ZnAlPSe [Pmn21]
functional: r2SCAN meta-GGA
ΔH$_f$: -0.79 eV per atom

Zn$_2$AuAlS$_4$ [C2, No. 5]
functional: r2SCAN meta-GGA
ΔH$_f$: -0.84 eV per atom

La$_6$Hf$_{10}$SnSe$_6$S$_{20}$ [C2/m, No. 12]
functional: r2SCAN meta-GGA
ΔH$_f$: -1.93 eV per atom

Sb$_2$O$_4$(SO$_4$) [P$\bar{1}$, No. 2]
functional: HSE06 hybrid DFT
ΔH$_f$: -1.23 eV per atom

CsAg2CdAlS4 [P2/c]
functional: r²SCAN+rVV10
ΔH$_f$: -0.83 eV per atom

CsTi$_9$In$_2$Bi$_5$ [Amm2, No. 38]
functional: r²SCAN+rVV10
ΔH$_f$: -0.22 eV per atom

La$_8$FeGa$_3$V$_4$O$_{24}$ [P$\bar{1}$, No. 2]
functional: HSE06 hybrid DFT
ΔH$_f$: -3.01 eV per atom

LiAgSc$_2$O$_4$ [P$\bar{3}$m1, No. 164]
functional: r2SCAN meta-GGA
ΔH$_f$: -2.85 eV per atom

ordered In$_{0.5}$Ga$_{0.5}$S [R3m, No. 160]
functional: r²SCAN+rVV10
ΔH$_f$: -0.70 eV per atom

ScTa40Sb8Se8 [P4/mmm]
functional: r2SCAN meta-GGA
ΔH$_f$: -0.30 eV per atom

Na$_3$Li$_8$Ti$_{19}$WB$_{48}$ [P6/mmm, No. 191]
functional: r2SCAN meta-GGA
ΔH$_f$: -0.86 eV per atom

CsCu$_2$ZnGe [P4/nmm, No. 129]
functional: r²SCAN+rVV10
ΔH$_f$: -0.03 eV per atom

Cu3HfTa3O12 [R-3]
functional: r2SCAN meta-GGA
ΔH$_f$: -2.49 eV per atom

RaBi$_2$O$_6$ [P$\bar{3}$1m, No. 162]
functional: HSE06 hybrid DFT
ΔH$_f$: -1.29 eV per atom

Sc3CO2 [C2/m]
functional: r2SCAN meta-GGA
ΔH$_f$: -2.56 eV per atom

RbBaZrTaO$_6$ [Cmcm, No. 63]
functional: r2SCAN meta-GGA
ΔH$_f$: -3.20 eV per atom

lutetium oxyhydride (LuHO) [F$\bar{4}$3m, No. 216]
functional: r2SCAN meta-GGA
ΔH$_f$: -2.47 eV per atom

Cs4AgAlGe2Se8 [C2]
functional: HSE06+D3
ΔH$_f$: -0.94 eV per atom

AgMg2ScTe4 [I-42m]
functional: r2SCAN meta-GGA
ΔH$_f$: -0.92 eV per atom

Sb7Te [C2/m]
functional: r²SCAN+rVV10
ΔH$_f$: 0.04 eV per atom

BeWO4N4 [Cm]
functional: r²SCAN+rVV10
ΔH$_f$: -1.50 eV per atom

RbHoO$_2$ [R$\bar{3}$m, No. 166]
functional: r2SCAN meta-GGA
ΔH$_f$: -3.00 eV per atom

TlGd4Al3Ta2O16 [Pc]
functional: r²SCAN+rVV10
ΔH$_f$: -3.39 eV per atom

CeThZr4N8 [Amm2]
functional: r2SCAN meta-GGA
ΔH$_f$: -1.80 eV per atom